Computed values

NiH in P63/mmc, hexagonal by r²SCAN -> ρ_ph(300 K) along the best-conducting direction (r2SCAN) 5.31 μΩ-cm, ρ_max/ρ_min over crystal directions in r2SCAN 1.08, phonon-limited resistivity at 77 K from the Ziman formula (r2SCAN) 0.39 μΩ-cm, phonon-limited TCR at room temperature 0.55 % per K, τ_Drude (300 K, r2SCAN) 27.5 fs, unscreened plasma frequency ω_p from the r²SCAN functional 5.64 eV
YbOs2P2 in I4/mmm, tetragonal by r²SCAN -> ρ_ph(300 K) along the best-conducting direction (r2SCAN) 8.12 μΩ-cm, ρ_max/ρ_min over crystal directions in r2SCAN 2.06, phonon-limited resistivity at 77 K from the Ziman formula (r2SCAN) 1.80 μΩ-cm, temperature coefficient of resistivity (TCR) due to electron-phonon scattering at room temperature, calculated with r2SCAN 0.38 % per K, τ_Drude (300 K, r2SCAN) 28.6 fs, unscreened plasma frequency ω_p from the r²SCAN functional 3.72 eV
YTiB4 in P6/mmm by r²SCAN -> ρ_ph(300 K) along the best-conducting direction (r2SCAN) 7.20 μΩ-cm
ThRh2B2C in I4/mmm, tetragonal by r²SCAN -> ρ_ph(300 K) along the best-conducting direction (r2SCAN) 11.67 μΩ-cm, ρ_max/ρ_min over crystal directions in r2SCAN 1.23, phonon-limited resistivity at 77 K from the Ziman formula (r2SCAN) 1.71 μΩ-cm, temperature coefficient of resistivity (TCR) due to electron-phonon scattering at room temperature, calculated with r2SCAN 0.414 % per K, τ_Drude (300 K, r2SCAN) 19.1 fs, unscreened plasma frequency ω_p from the r²SCAN functional 4.39 eV
LiPtAl2 in Fm-3m, cubic by r²SCAN -> ρ_ph(300 K) along the best-conducting direction (r2SCAN) 6.30 μΩ-cm, ρ_max/ρ_min over crystal directions in r2SCAN 1, phonon-limited resistivity at 77 K from the Ziman formula (r2SCAN) 0.78 μΩ-cm, temperature coefficient of resistivity (TCR) due to electron-phonon scattering at room temperature, calculated with r2SCAN 0.398 % per K, τ_Drude (300 K, r2SCAN) 15.2 fs, unscreened plasma frequency ω_p from the r²SCAN functional 7.15 eV
CrB-type HfAl by r²SCAN -> ρ_ph(300 K) along the best-conducting direction (r2SCAN) 14.76 μΩ-cm, ρ_max/ρ_min over crystal directions in r2SCAN 2.79, phonon-limited electrical resistivity at 77 K from the Ziman formula 4.54 μΩ-cm, temperature coefficient of resistivity (TCR) due to electron-phonon scattering at room temperature, calculated with r2SCAN 0.357 % per K, τ_Drude (300 K, r2SCAN) 8.5 fs, unscreened plasma frequency ω_p from the r²SCAN functional 4.82 eV
RbPdPb in P21/m, monoclinic by r²SCAN -> ρ_ph(300 K) along the best-conducting direction (r2SCAN) 28.95 μΩ-cm, ρ_max/ρ_min over crystal directions in r2SCAN 68.74, phonon-limited resistivity at 77 K from the Ziman formula (r2SCAN) 14.62 μΩ-cm, temperature coefficient of resistivity (TCR) due to electron-phonon scattering at room temperature, calculated with r2SCAN 0.337 % per K, τ_Drude (300 K, r2SCAN) 9.5 fs, unscreened plasma frequency ω_p from the r²SCAN functional 2.91 eV
YScTe2 in P-3m1, trigonal by r²SCAN -> ρ_ph(300 K) along the best-conducting direction (r2SCAN) 31.56 μΩ-cm, ρ_max/ρ_min over crystal directions in r2SCAN 1.81, phonon-limited resistivity at 77 K from the Ziman formula (r2SCAN) 8.09 μΩ-cm, temperature coefficient of resistivity (TCR) due to electron-phonon scattering at room temperature, calculated with r2SCAN 0.35 % per K, electron momentum relaxation time at room temperature (Drude model) 10.8 fs, unscreened plasma frequency ω_p from the r²SCAN functional 3.17 eV
AuCu3-type ThSn3 in Pm-3m, cubic by r²SCAN -> ρ_ph(300 K) along the best-conducting direction (r2SCAN) 17.80 μΩ-cm, ρ_max/ρ_min over crystal directions in r2SCAN 1, phonon-limited resistivity at 77 K from the Ziman formula (r2SCAN) 3.95 μΩ-cm, temperature coefficient of resistivity (TCR) due to electron-phonon scattering at room temperature, calculated with r2SCAN 0.34 % per K, τ_Drude (300 K, r2SCAN) 5.1 fs, unscreened plasma frequency ω_p from the r²SCAN functional 7.34 eV
LiCoAl5 in P4/mmm, tetragonal by r²SCAN -> ρ_ph(300 K) along the best-conducting direction (r2SCAN) 10.21 μΩ-cm, ρ_max/ρ_min over crystal directions in r2SCAN 1.11, phonon-limited electrical resistivity at 77 K from the Ziman formula 0.89 μΩ-cm, temperature coefficient of resistivity (TCR) due to electron-phonon scattering at room temperature, calculated with r2SCAN 0.41 % per K, τ_Drude (300 K, r2SCAN) 18.0 fs, unscreened plasma frequency ω_p from the r²SCAN functional 5.07 eV
BaPt3Be2 in P6/mmm, hexagonal by r²SCAN -> ρ_ph(300 K) along the best-conducting direction (r2SCAN) 5.35 μΩ-cm, ρ_max/ρ_min over crystal directions in r2SCAN 3.82, phonon-limited resistivity at 77 K from the Ziman formula (r2SCAN) 1.84 μΩ-cm, temperature coefficient of resistivity (TCR) due to electron-phonon scattering at room temperature, calculated with r2SCAN 0.375 % per K, electron momentum relaxation time at room temperature (Drude model) 15.1 fs, unscreened plasma frequency ω_p from the r²SCAN functional 5.55 eV
CsK2 in P63/mmc by r²SCAN -> ρ_ph(300 K) along the best-conducting direction (r2SCAN) 9.01 μΩ-cm, ρ_max/ρ_min over crystal directions in r2SCAN 1.48, phonon-limited resistivity at 77 K from the Ziman formula (r2SCAN) 2.46 μΩ-cm, temperature coefficient of resistivity (TCR) due to electron-phonon scattering at room temperature, calculated with r2SCAN 0.336 % per K, τ_Drude (300 K, r2SCAN) 39.0 fs, unscreened plasma frequency ω_p from the r²SCAN functional 3.52 eV